First-principles data

the gas-phase dissociative electron attachment e⁻ + IrClBr → IrCl⁻ + Br; PBE0-D3(BJ)//ωB97X-D3(BJ) (remark: not checked against measurements; a ground state's spin is unsure); thermodynamic threshold (T = 0 K) 1.68 eV
the gas-phase ion-pair formation e⁻ + BH3(OMe2) → BH2(OMe2)⁺ + H⁻ + e⁻; CCSD(T)//ωB97X-D3(BJ) (remark: not checked against measurements); thermodynamic threshold (T = 0 K) 8.59 eV
Te⁺ + NH2⁻ ion-pair channel in electron collisions with gas-phase Te(NH2); r2SCAN-D4//ωB97X-D3(BJ) (remark: not checked against measurements); thermodynamic threshold (T = 0 K) 10.67 eV
gas-phase dissociative ionization e⁻ + OPh → Ph⁺ + O + 2 e⁻, parent molecule: phenoxyl radical; ωB97M-V//ωB97X-D3(BJ) (remark: not checked against measurements); thermodynamic threshold (T = 0 K) 13.58 eV
electron-induced dipolar dissociation of gaseous CoOCl2 into O⁻ and CoCl2⁺; B2GP-PLYP-D3(BJ)//ωB97X-D3(BJ) (remark: not checked against measurements); thermodynamic threshold (T = 0 K) 10.28 eV
the gas-phase dissociative ionization e⁻ + IrO2I → IrOI⁺ + O + 2 e⁻; ωB97M-V//ωB97X-D3(BJ) (remark: not checked against measurements; a ground state's spin is unsure; spin-contaminated); thermodynamic threshold (T = 0 K) 14.30 eV
dissociative attachment process e + GaHCl → H⁻ + GaCl in the gas phase; B2GP-PLYP-D3(BJ)//ωB97X-D3(BJ) (remark: not checked against measurements); thermodynamic threshold (T = 0 K) 0.39 eV
gas-phase dissociative electron attachment e⁻ + GaH(OiPr) → Ga(OiPr) + H⁻; CCSD(T)//ωB97X-D3(BJ) (remark: not checked against measurements); thermodynamic threshold (T = 0 K) 0.28 eV